Calculated properties

Calculations on ordered ZnSi₀.₂₅Ge₀.₇₅O₃ [Cm] with r2SCAN meta-GGA (remark: doubtful: the cell and its end members may not have kept one structure) yield a mixing energy relative to ZnSiO₃ and ZnGeO₃ in the Ibam structure of 1.371 meV/atom.